Calculated properties

gaseous SbCl2(NHtBu), name: (tert-butylamido)dichloroantimony | PBE0-D3(BJ)//ωB97X-D3(BJ) (remark: not checked against measurements; the ion is at best metastable) | adiabatic ionization energy 8.22 eV